{"formula": "the reaction SiHN(CH3)2* → SiN(CH3)2* + H* on Si-terminated hexagonal MoSi2(10-11)", "xc": "optB88-vdW//rev-vdW-DF2", "remark": "not checked against measurements", "reaction energy (each species adsorbed separately) [eV]": -0.25}
{"formula": "ScAl3", "sg": "Pm-3m, #221", "case": "bound S–vacancy pair, with the vacancy on the Sc site,", "xc": "PBEsol on rescaled r²SCAN geometries", "remark": "not checked against measurements", "log10 of the vacancies per host atom needed to trap half of the S (100 °C)": -27.0, "log10 of the vacancies per host atom needed to trap half of the S (400 °C)": -15.1, "log10 of the vacancies per host atom needed to trap half of the S (800 °C)": -9.6}
{"formula": "cation–anion codoped Pca2₁ HfO2 (La on 6.25% of cation sites, F on 3.12% of anion sites)", "case": "stress-free, one quasi-random Hf30La2O62F2 cell, single domain, axis 1 the long one and 3 along the polarization as counted from fluorite", "xc": "DFT (PBEsol)", "remark": "not checked against measurements", "piezoelectric constant d33 [pm/V]": -2.2, "piezoelectric constant d31 [pm/V]": -3.4, "piezoelectric constant d32 [pm/V]": -1.2, "piezoelectric constant d15 [pm/V]": -3.1, "piezoelectric constant d24 [pm/V]": 8.6, "piezoelectric constant d33,f of a clamped film (along c) [pm/V]": -3.71}
{"formula": "Ti-substituted Pca2₁ HfO2, 6.25% of cation sites", "case": "(111) film at +2% biaxial strain, one quasi-random Hf30Ti2O64 cell, uniform polarization reversal through the tetragonal structure", "xc": "HSE06 on r²SCAN+rVV10 geometries", "remark": "not checked against measurements; the tetragonal structure is distorted", "switching barrier [meV per formula unit]": 62.1}
{"formula": "amorphous In-Ga-Zn oxide (In:Ga:Zn = 4:2:3)", "case": "O atom (neighbours Ga at 1.82 Å (which has 4 O), Ga at 1.85 Å (4 O), In at 2.07 Å (5 O); 2.33 Å from the defect) at an O vacancy (charge +2; the missing O was bonded to 2 In, 1 Ga and 1 Zn; nearest metals Ga at 2.0 Å, In at 2.1 Å, In at 2.5 Å, Zn at 2.6 Å and Zn at 3.2 Å)", "xc": "HSE06 on r²SCAN geometries", "remark": "such values missed their lab check; a learned potential made the glass", "quadrupole coupling C_Q of ¹⁷O [MHz]": 4.86, "field-gradient asymmetry η": 0.58}
{"formula": "a-InGaZnO4", "case": "Ga atom (neighbours O at 1.86, 1.87, 1.92 and 1.93 Å; nearest metal Zn at 2.98 Å; 2.33 Å from the defect) at an O vacancy (charge +2; the missing O was bonded to 2 Ga and 1 Zn; nearest metals Ga at 2.3 Å, Zn at 2.6 Å, Ga at 3.0 Å, Ga at 3.4 Å and Zn at 3.4 Å)", "xc": "LAK ΔSCF on r²SCAN geometries", "remark": "not checked against measurements; a learned potential made the glass; without the cell's charged background, about 0.2 eV higher per unit of positive charge", "core-level Ga 2p binding-energy shift (relative to its element's mean in the defect-free film) [eV]": 0.71}
{"formula": "bare TiN(100) surface", "case": "reaction RuO4 → RuO4* (between the inhibitors) at a full inhibitor layer of acetylacetone (enol) (bound by Hacac → C5H7O2* + ½ H2; 3.4 per nm²), 1.78 nm² cell, gas at 10 Pa", "xc": "transition-state theory on r²SCAN+rVV10", "remark": "not checked against measurements; each molecule is taken to wait as the bound ion; from a constrained structure, not a true saddle; the top may be a constrained point on the way into the layer; with estimated vibrations", "log10 of the reaction probability per collision (250 °C)": 0.0}
{"formula": "reaction Cu(acac)2* → Cu(acac)* + acac* on Al-terminated θ-CuAl2(001) precovered with 10.9 O per nm²", "case": "1.83 nm² cell, acac: acetylacetonate", "xc": "r²SCAN+rVV10//rev-vdW-DF2", "remark": "the same calculation in rev-vdW-DF2 missed its lab check on clean surfaces' barriers; the layer has a lower arrangement that the search missed; the surface itself rearranges; counts from the reactant's rearranged layer; the top may be too high, as its layer is in a higher form than the reactant's; only an estimate, as no saddle converged; further bonds break past the saddle", "energy of the transition state relative to the gas-phase reactant [eV]": -4.40}
{"formula": "gas-phase dissociative electron attachment e⁻ + Ti(NMe2)(OH)3 → Ti(NMe2)(OH)2⁻ + OH", "xc": "PBE0-D3(BJ)//ωB97X-D3(BJ)", "remark": "not checked against measurements; a ground state's spin is unsure", "thermochemical threshold energy at 0 K [eV]": 4.50}
{"formula": "m-HfO2", "case": "As-on-Hf substitution, charge 0, spin 1/2, about C1 symmetry, nucleus: As with 3 O at 1.79 to 1.81 Å, part of the defect and with the most spin", "xc": "DD-PBE0 on HSE06 geometries", "remark": "this charge is never the stable one", "quadrupole coupling eQVzz/h of ⁷⁵As [MHz]": -82.7, "net spin on the atom (in its Voronoi cell) [electrons]": 0.337}
{"formula": "the reaction HCl* → Cl* + H* on Rh(111) precovered with 7.0 Cl per nm²", "case": "1.01 nm² cell", "xc": "rev-vdW-DF2", "Cl-H distance in the transition state (breaking bond) [Å]": 1.47, "magnitude of the transition state's imaginary frequency (rigid slab) [cm-1]": 225, "net Bader charge on the adsorbate in the transition state [e]": -0.06, "zero-point correction to the forward barrier [eV]": -0.10}
{"formula": "CHOH adsorbate on the Al/Ir-terminated IrAl(110) facet", "xc": "rev-vdW-DF2", "shortest bond from adsorbate C to surface Ir [Å]": 1.94, "C-H bond length within the adsorbate [Å]": 1.10, "C-O bond length within the adsorbate [Å]": 1.32, "O-H bond length within the adsorbate [Å]": 1.00}